Calculations on Ti2O3 (I41/amd) with r2SCAN+U (remark: not an altermagnet) yield a current spin polarization along the optimal direction of 0.00 %, a largest altermagnetic band splitting of 0.00 eV and an average altermagnetic spin splitting of 0.000 eV.
Calculations on MnOF (Pmmn, #59) with r2SCAN+rVV10 yield a calculated density of 4.60 g/cm^3, a decomposition energy (negative if stable) of 106 meV/atom and an atomization energy per atom of 4.79 eV/atom.